Calculated properties

## Zr in P6_3/mmc, #194, scandium on a zirconium site at an I2-type (0001) stacking fault
PBEsol on r2SCAN geometries results
remark: not checked against measurements
ΔE_seg (site adjacent to the fault plane, nearest position, negative = segregation favored): 0.097 eV
minimum segregation energy among sites near the fault, negative if attractive: 0.020 eV

## TaH2Cp adsorbed on N-terminated ε-TaN(10-11)
rev-vdW-DF2 results
remark: this method missed its lab check
reaction energy of formation from solid tantalum, gaseous CH4 and gaseous H2: 2.11 eV

## In-Ga-Zn oxide (amorphous, 5:1:3 metal atomic ratio), O atom (bonded to 3 In and 1 Zn; 3.02 Å from the defect) at interstitial H (charge -1; as a hydroxyl; nearest metals Zn at 2.4 Å, In at 2.6 Å, In at 2.7 Å, In at 2.7 Å and In at 2.8 Å)
DFT (r2SCAN) results
remark: such values missed their lab check; a learned potential made the glass; it may ionize in a larger cell; metals trap two of the electrons, and in HSE06 such forms are almost never as stable as charge +1
nuclear quadrupole coupling constant C_Q of ¹⁷O: 1.60 MHz
EFG asymmetry parameter η: 0.60

## gaseous CrOCl3⁻, triplet, anion of: trichlorooxochromium
ωB97M-V//ωB97X-D3(BJ) results
remark: the singlet is spin-contaminated, so the true gap is probably about twice this
ΔE(triplet → singlet) excluding zero-point energy: 0.51 eV